DFT results

Crystal	Space group	Theory	Result
Ta3Cr8In	P3m1	r2SCAN	plasma frequency 2.72 eV; rms Fermi velocity 2.70 ×10⁵ m/s; resistivity times mean free path 19.5 ×10⁻¹⁶ Ω m²; lowest plasma frequency 2.28 eV; highest plasma frequency 2.92 eV; resistivity times mean free path along best axis 17.9 ×10⁻¹⁶ Ω m²
Zn2SnSiP4	I-4	r2SCAN	formation energy -0.33 eV per atom
K2Zn3RhF12	C2/m, monoclinic	r2SCAN	net magnetic moment 0.05 μB per atom
LiNd4Ge4	Pnma, orthorhombic	r2SCAN	volume 25.1 Å³ per atom
BiCdO2At	P21/m, monoclinic	r2SCAN+rVV10	electrons per atom (filled shells, Bi 6s) 1.7; band centre from the valence band top (filled shells, Bi 6s) -8.88 eV; electrons per atom (filled shells, Bi 6p) 1.5; band centre from the valence band top (filled shells, Bi 6p) -3.76 eV; electrons per atom (filled shells, Cd 4d) 9.9; band centre from the valence band top (filled shells, Cd 4d) -7.54 eV
La2Ni2O5	P42/m, tetragonal	r2SCAN+U	formation energy -2.50 eV per atom
Ca2Pd3ZnSn4	P-4m2, tetragonal	r2SCAN	states at the Fermi level per eV per atom of its element (Ca 3d) 0.35; states at the Fermi level per eV per atom of its element (Pd 4d) 0.24; states at the Fermi level per eV per atom of its element (Zn 3d) 0.014; states at the Fermi level per eV per atom of its element (Sn 5s) 0.059; states at the Fermi level per eV per atom of its element (Sn 5p) 0.53
Tl3Er2SbS6	C2/m, monoclinic	r2SCAN+rVV10	nearest neighbours (Er–S) 2.72 Å; nearest neighbours (Sb–S) 2.75 Å; nearest neighbours (Tl–S) 3.18 Å
TlCdIBr2	P21/m, monoclinic	HSE06	calculated least direct gap 3.45 eV; calculated band gap with spin-orbit coupling 3.13 eV; calculated least direct gap with spin-orbit coupling 3.13 eV
Cs2MgCrBr6	C2/m	r2SCAN+U+rVV10	mean Bader charge (Cs) 0.86 e; mean Bader charge (Mg) 1.71 e; mean Bader charge (Cr) 1.28 e; mean Bader charge (Br) -0.79 e
Sr2NbO4	I4/mmm, tetragonal	r2SCAN	plasma frequency 2.95 eV; rms Fermi velocity 4.60 ×10⁵ m/s; resistivity times mean free path 28.3 ×10⁻¹⁶ Ω m²; lowest plasma frequency 0.30 eV; highest plasma frequency 3.60 eV; resistivity times mean free path along best axis 18.9 ×10⁻¹⁶ Ω m²
TiMoSi	Pnma, orthorhombic	r2SCAN	elastic constant (C11) 321 GPa; elastic constant (C12) 155 GPa; elastic constant (C13) 107 GPa; elastic constant (C22) 270 GPa; elastic constant (C23) 125 GPa; elastic constant (C33) 400 GPa